r2SCAN gives LaBN2 (R-3c) a band gap pressure coefficient of -4.6 meV/GPa, a calculated band-gap deformation potential dE_g/d ln V of 0.60 eV, a calculated slope of the minimum direct gap vs. ln(V/V_0) of 0.60 eV and a modulus of hydrostatic compression of 131 GPa.

r²SCAN+rVV10 gives CsCaVS4 (P21/m) a ΔH_f of -1.57 eV per atom.

r2SCAN predicts that ScZrIn6 (P4/mmm) has an elastic stiffness constant C11 of 109 GPa, an elastic stiffness constant C12 of 55.1 GPa, an elastic stiffness constant C13 of 55.2 GPa, an elastic stiffness constant C33 of 107 GPa, an elastic stiffness constant C44 of 18.8 GPa and an elastic stiffness constant C66 of 20.1 GPa.

r2SCAN gives Y2Pd7Al12 (P-6) a Pd–Al nearest-neighbor distance of 2.49 Å, an Y–Pd nearest-neighbor distance of 3.16 Å and an Y–Al nearest-neighbor distance of 3.18 Å.